Compound & Case & Method & Remark & ν_⊥(S) (lower of two modes perpendicular to the path, fixed host) [cm-1] & Frozen-host vibration frequency of the sulfur atom for the harder of its two modes transverse to the path [cm-1] \\
\hline
transition state for diffusion of S into the Si-terminated C54-TiSi2(111) surface & axes a < b < c, 1.5 S atoms/nm², between its most stable site on the surface and that up to 2.15 Å deep & rev-vdW-DF2 & the clean surface is partly reconstructed; the saddle leads to a state with a displaced host atom & 353 & 369 \\
TS for S hopping inward at the stepped Mo(321) face & sulfur at 1.8 atoms/nm², between the lowest-energy surface site and the lowest-energy site 2.15–4.3 Å deep & rev-vdW-DF2 & rough, as the saddle is mainly a motion of other atoms; the saddle leads to a state with a displaced host atom & 228 & 458 \\
TS geometry for migration of atomic sulfur into the Mo3Si(110) surface terminated by Si & θ_S = 1.5 atoms/nm², between the lowest energy minima in the depth ranges 0–2.15 Å and 2.15–4.3 Å & rev-vdW-DF2 & - & 355 & 563 \\